DFT results

Within r²SCAN, Pt$_{6}$GeSb (I4mm, no. 107) (remark: doubtful: it includes the strain energy of another functional's geometry) is found to have an energy of formation of -0.17 eV per atom.

Within r²SCAN, InGaAlAs$_{3}$ (Cm, no. 8) is found to have a lowest optical phonon at the zone centre (negative if imaginary) of 66.72 cm⁻¹.